Computed values

formula  case  method  remark  result
polar orthorhombic (Pca21) ZrO2 with Ca on 3.12% of the cation sites and compensating vacancies on 1.56% of the O sites  (111) film at -1% biaxial strain, one quasi-random Zr31CaO63 cell, uniform polarization reversal with oxygen crossing the cation planes, through Pbcm  LDA  not checked against measurements  switching barrier 130.1 meV per formula unit; energy of the reversed state relative to the start, with the dopants left in place 0.0 meV per formula unit; spontaneous polarization (half the charge switched along c) 64.6 μC/cm²
a 3-atom Ru cluster on bare ZrN(100)  unreacted with the surface  r²SCAN+rVV10  this method missed its lab check; the program warned about an electronic state  energy of the heaped or upright form less the flat-lying form 0.90 eV